Calculated properties

According to HISS, the hexagonal InCuY (10-10) surface (P-62m, No. 189) (12.9 Å film) has a D(E) averaged from about 0.2 eV below to about 0.2 eV above E<sub>F</sub> of 0.556 states/eV per atom. According to BEEF-vdW, cubic BiZnCu (F-43m, No. 216) (remark: doubtful: it includes the strain energy of another functional's geometry) has a ΔE<sub>f</sub> of 0.1 eV atom⁻¹. According to r2SCAN, the point defect V<sub>S</sub><sup>0</sup> (4-fold site) in tetragonal AuHf<sub>4</sub>S<sub>8</sub> (I-4m2, No. 119) (26-atom cell, from the pure elements) has a formation energy of 1.7 eV. According to HSE03, the hexagonal SnZrScC (11-20) surface (P-6m2, No. 187) (5.0 Å film) has a work function of 3.2 eV. At the DD-RSH-CAM level, the point defect Hg<sub>Tl</sub> in cubic AlTl<sub>2</sub>NaF<sub>6</sub> (Fm-3m, No. 225) (1 in 8) (remark: doubtful) shows a calculated max. energy gap near E<sub>F</sub> of 3.438 eV. At the PBEsol level, the point defect Al<sub>Ge</sub> (site 1 of 3) in orthorhombic Sr<sub>4</sub>SiGe<sub>3</sub> (Pmm2, No. 25) (1 in 12) shows a substitution energy E<sub>sub</sub> of 0.8 eV. According to r2SCAN, the point defect Rb<sub>Ba</sub> in cubic FeZrBa<sub>2</sub>O<sub>6</sub> (Fm-3m, No. 225) (1 in 6) (remark: doubtful: it includes the strain energy of another functional's geometry) has a substitution energy E<sub>sub</sub> of 4.1 eV. According to PBEsol, Heusler InPd<sub>2</sub>Er has a D(E) averaged from about 0.4 eV below to about 0.4 eV above E<sub>F</sub> of 1.606 states/eV per atom, a spin polarization near the Fermi level of -68.74 % and a max. atomic spin moment m<sub>s</sub> of 2.621 Bohr magnetons. At the r2SCAN level, monoclinic AcCN<sub>2</sub>F (P2<sub>1</sub>/m, No. 11) shows a calculated E<sub>gap</sub> of 3.9 eV. According to PBEsol, the point defect Hf<sub>Zr</sub> (14-fold site) in orthorhombic CoZrSi<sub>2</sub> (Immm, No. 71) (1 in 8) (remark: doubtful: it relaxed to a cell whose proportions differ from the given one's by over 8%) has a D(E) averaged from about 0.4 eV below to about 0.4 eV above E<sub>F</sub> of 0.376 states/eV per atom. At the HISS level, the hexagonal La<sub>2</sub>AsSb (11-20) surface (P6<sub>3</sub>/mmc, No. 194) (6.6 Å film) (remark: doubtful: this k-mesh is coarse for a metal) shows an electron affinity (EA) of 3.3 eV. At the r²SCAN+rVV10 level, the point defect V<sub>Ni</sub><sup>0</sup> in tetragonal Zn<sub>5</sub>Ag<sub>2</sub>Ni (I4/mmm, No. 139) (32-atom cell) shows a D(E) averaged from about 0.4 eV below to about 0.4 eV above E<sub>F</sub> of 0.255 states/eV per atom. According to r2SCAN, the point defect V<sub>Sb</sub><sup>0</sup> in monoclinic GaNb<sub>5</sub>Sb<sub>2</sub> (C2/c, No. 15) (32-atom cell, from the pure elements) has a formation energy of 3.5 eV. According to PBEsol, triclinic SnInSe<sub>3</sub> (P-1, No. 2) (remark: without LO-TO splitting) has a highest Γ-point phonon frequency of 198 cm⁻¹. According to r2SCAN, a neutral Mg vacancy (next to 3 S and 1 Se) in Mg3Zn4S2Se5 (R3m) (42-atom cell) has a mean outward NN displacement Δr around the defect of 0.042 angstrom and a maximum displacement of a host atom from its unrelaxed position of 0.218 angstrom. At the PBEsol level, trigonal TlHgRbCl<sub>6</sub> (P312, No. 149) shows an elastic constant C<sub>33</sub> of 12.78 GPa, an elastic constant C<sub>44</sub> of 5.59 GPa, a Poisson's ratio from the Hill-averaged bulk and shear moduli of 0.366, a longitudinal sound velocity v<sub>l</sub> (polycrystalline) of 2.242 km/s, an isotropic aggregate V<sub>S</sub> of 1.031 km/s and a θ<sub>D</sub> from elastic constants of 108.7 K. At the OFR2 level, hexagonal BiPtBa (P-6m2, No. 187) shows a D(E) averaged from about 0.4 eV below to about 0.4 eV above E<sub>F</sub> of 0.668 states/eV per atom. According to r2SCAN, Sc substituting for Ca in Ca2LaIn9 (P4/mmm) (1 in 4) has a cell parameter a of 4.689 angstrom, a unit-cell edge length c of 13.95 angstrom, an average bond length at the dopant site (12 nearest neighbors) of 3.240 angstrom and a volumetric strain based on volume per atom of -2.062 %. According to PBEsol, the (11-20) surface of FeIr2 (P-3m1) (4.0 Å film) has a work function of 4.9 eV. At the PBEsol level, Tl2TaCl6 (P-3m1) shows a ΔE<sub>f</sub> of -1.2 eV atom⁻¹. At the HSE06 level, the point defect Te<sub>Pb</sub> (3-fold site) in minium (trilead tetraoxide) (1 in 12) (remark: doubtful: it includes the strain energy of another functional's geometry) shows a substitution energy E<sub>sub</sub> of 0.8 eV. At the r2SCAN level, the tetragonal ReCs<sub>2</sub>FBr<sub>5</sub> (100) surface (I4mm, No. 107) (14.9 Å film) (remark: not the ground state) shows an electron affinity (EA) of 4.4 eV. At the PBEsol+DMFT level, N substituting for O (site 6 of 6) in MnI2O6 (P21) (4.17% N) (remark: not the ground state) shows a largest local d moment surviving at long times in the paramagnet of 4.815 Bohr magnetons and a maximum equal-time d-shell moment of 4.834 Bohr magnetons. At the r2SCAN level, the point defect V<sub>O</sub><sup>0</sup> (3-fold site) in monoclinic FeSrO<sub>2</sub>Cl (C2/m, No. 12) (30-atom cell) (remark: not the ground state) shows a mean outward NN displacement Δr around the defect of 0.111 angstrom and a maximum displacement of a host atom from its unrelaxed position of 0.155 angstrom.